diamond cubic Si in Fd-3m, #227, H interstitial neighboring the vacancy, charge 0, spin 1/2, about Cs symmetry, nucleus: Si with 3 Si at 2.34 Å, with the most spin / r2SCAN on HSE06 geometries (remark: the isotropic part lacks core polarization) / isotropic hyperfine constant a(²⁹Si) -324 MHz / ²⁹Si anisotropic hyperfine parameter b (with A∥ = a + 2b) -58.0 MHz